* Mg3Sc4Cu (P4/mmm), Cd substituting for Mg (13-fold site), 1 in 12: DFT-HSE06 (remark: doubtful: it includes the strain energy of another functional's geometry) substitution energy -0.6 eV
* (110)-oriented orthorhombic Mn3Pt2Ni5 surface (#47), 4.2 Å film: HSE03 mean density of states in a window of roughly ±0.2 eV centred on EF 0.283 states/eV per atom, spin polarisation in the vicinity of the Fermi level -15.80 %, maximum site-projected spin moment 4.217 μB
* (100)-oriented tetragonal MnCoZn2 surface (#139), 3.6 Å film: DFT-PBEsol magnetic moment per atom 1.1 μB per atom
* hexagonal In2AlN3 (#186), neutral Al antisite on the In site (site 1 of 2), 48-atom cell, from the pure elements: PET-OMat-S (machine-learned potential) formation energy E_f -3.0 eV